{"formula": "hexagonal ZrB2", "sg": "P6/mmm", "case": "structure type AlB2, tensile axis ∥ [0001], other σij = 0", "xc": "r2SCAN meta-GGA", "lowest phonon frequency at 25% tensile strain (small-supercell wavevectors, translational modes excluded, negative if imaginary) [THz]": 2.27}
{"formula": "hexagonal MoS2", "sg": "P63/mmc", "case": "2H phase, sheared along [-12-10] on (10-10), remaining stresses zero", "xc": "r2SCAN+rVV10", "lowest phonon frequency at 10.5% shear strain (small-supercell wavevectors, translational modes excluded, negative if imaginary) [THz]": 0.80, "lowest phonon frequency at 14% shear strain (small-supercell wavevectors, translational modes excluded, negative if imaginary) [THz]": 0.74}
{"formula": "cubic SiC", "sg": "F-43m", "case": "biaxial tension, εxx = εyy, σzz = 0, z ⊥ (111)", "xc": "r2SCAN meta-GGA", "minimum phonon frequency over q-points commensurate with a small supercell at a biaxial strain of 16% (excluding acoustic modes at Γ, imaginary given as negative) [THz]": 6.78}
{"formula": "Be", "sg": "P63/mmc", "case": "in shear on (0001) along [1-100], other stresses relaxed", "xc": "r2SCAN meta-GGA", "lowest phonon frequency at 12.2% shear strain (small-supercell wavevectors, translational modes excluded, negative if imaginary) [THz]": 8.55}
{"formula": "HfN", "sg": "Fm-3m", "case": "in tension along [110], other stresses relaxed", "xc": "r2SCAN meta-GGA", "lowest phonon frequency at 15% tensile strain (small-supercell wavevectors, translational modes excluded, negative if imaginary) [THz]": 1.77}
{"formula": "cubic Au", "sg": "Fm-3m", "case": "under (111)[1-10] shear, all other stress components relaxed", "xc": "r2SCAN meta-GGA", "lowest phonon frequency at 7% shear strain (small-supercell wavevectors, translational modes excluded, negative if imaginary) [THz]": 1.06}